Simulation summary

Calculations on Sc2Cu3Zn (P-3m1) with PET-OMat-S (machine-learned potential) yield a B0 of 93 GPa. Calculations on Ni2CuAl (Pmmm) with LAK yield a calculated Eg of 0.00 eV. Experiment gives HfSe2 (P-3m1) a = 3.741 Å (CdI2 type) and a density of 7.46 g/cm³. Calculations on 1T-HfSe₂ with r2SCAN+D3(BJ) yield an a-axis length of 3.752 Å, a c-axis length of 6.208 Å, a crystal density of 7.383 g/cm^3, an average nearest-neighbor distance ⟨dNN⟩ of 2.667 Å, a shortest Se–X distance (X in the first shell) of 2.667 Å and a first-shell Se bond distance (max.) of 2.667 Å. Calculations on InGa₂Zn (R3̄m) with PET-MAD-S 1.6 (machine-learned potential) yield a lowest zone-centre optic mode frequency (negative when imaginary) of 46.29 cm-1. With N12, we obtain for pyrite-type SiN₂ (+2% axial strain in the [111] direction) (remark: without LO-TO splitting) a maximum zone-center phonon frequency (no LO-TO splitting) of 1013 cm-1. With PET-OMat-S (machine-learned potential), we obtain for In2AlAsSb2 (P3m1) (+1% biaxial strain in the (0001) plane) (remark: without LO-TO splitting) a maximum zone-center phonon frequency (no LO-TO splitting) of 328 cm-1. With optB88-vdW, we obtain for YZrSb (P4/nmm) (remark: without LO-TO splitting) a maximum zone-center phonon frequency (no LO-TO splitting) of 222 cm-1. Calculations on SrPb5Te6 (C2/m) (+4.5% biaxial strain in the (010) plane) with DD-RSH-CAM yield a calculated direct gap Eg,dir of 1.353 eV. Calculations on CaRuZn (Imma) with optB86b-vdW yield an enthalpy of formation of -0.18 eV atom⁻¹. Calculations on AgLaRu₂Ge₂ (P4mm) with PET-OMat-S (machine-learned potential) yield a B0 of 98 GPa. With LDA (VWN), we obtain for InNi2Sn (P4/mmm) (on the lattice of PdNi2Sn) a total magnetic moment per atom of 0.00 μB/atom. With HSE06 hybrid DFT, we obtain for BaPtPb₃ (I4mm) an enthalpy of formation of -0.56 eV atom⁻¹. With r2SCAN meta-GGA, we obtain for Ge₃Si₂C (P3m1) ((112̄0) biaxial strain, ε = +1.6%) a strain perpendicular to the (112̄0) plane of -0.826 %. With PET-MAD-S 1.6 (machine-learned potential), we obtain for Cd4HgSeTe4 (I-4) (+1.2% uniaxial strain along [110]) a strain-induced change in total energy of 0.500 meV per atom and a σ (uniaxial, tension positive) of 0.372 GPa. With rVV10, we obtain for downeyite (SeO₂) a lowest zone-centre optic mode frequency (negative when imaginary) of 23.33 cm-1. Calculations on IrCuAl₃ (I4mm) with HSE06 hybrid DFT (remark: without LO-TO splitting) yield a maximum zone-center phonon frequency (no LO-TO splitting) of 376 cm-1. With r2SCAN meta-GGA, we obtain for Au₂PdCuIn₂ (C2) an enthalpy of formation of -0.21 eV atom⁻¹. Calculations on LiAgS (Cmme) with MACE-MPA-0 (machine-learned potential) yield an enthalpy of formation of -0.73 eV atom⁻¹. Calculations on SnGeBi₂S₅ (R3m) with HSE06 hybrid DFT (remark: doubtful: the gap is so narrow that the bands may be crossed or inverted) yield a calculated direct gap Eg,dir of 0.285 eV. Calculations on TaNbWMn (Imm2) with PBEsol+DMFT yield a largest long-lived d-shell local moment in the paramagnetic state of 0.362 μB, a largest equal-time local magnetic moment of any d shell of 2.032 μB and a quasiparticle mass renormalisation of 1.248. Calculations on CuZn2AlS4 (I-42m) with r2SCAN+D3(BJ)-ATM yield a direction-averaged optical dielectric constant of 5.729, a n_avg (long-wavelength limit, mean over directions) of 2.393 and an optical anisotropy Δn (ne − no) of -0.010. With vdW-DF3-opt2, we obtain for La₂SSeH₂ (P3̄m1) an average electron effective mass of 0.38 m0. Calculations on Ca₃VO₄ (P2/c) with DFT (PBEsol) yield a lowest zone-centre optic mode frequency (negative when imaginary) of 168.1 cm-1. Calculations on YScAlN3 (P3m1) with PET-OMAD-S (machine-learned potential) yield an enthalpy of formation of -1.64 eV atom⁻¹.